Simulation summary

Task: estimate the rev-vdW-DF2 result for LiH2I (P21/m).
Answer: a-axis length 4.123 Å, lattice parameter b 4.137 Å, unit cell dimension c 9.454 Å, crystal density 2.798 g/cm^3, mean nearest-neighbour distance 1.797 Å and β (conventional cell) 90.19 deg

In the lab, unstrained Mo2B (CuAl2 type, I4/mcm) shows a density of 9.31 g/cm³ (X-ray density). In the lab, unstrained Mo2B (tetragonal, I4/mcm) shows a = 5.543 Å.
Q: What does r²SCAN give for tetragonal dimolybdenum boride ((001)-plane biaxial strain: +1%)?
A: The a-axis length is 5.602 Å, the unit cell dimension c is 4.713 Å, the crystal density is 9.105 g/cm^3, the mean nearest-neighbour distance is 2.379 Å, the shortest Mo–X distance (X in the first shell) is 2.391 Å and the longest Mo bond length in the first coordination shell is 3.027 Å.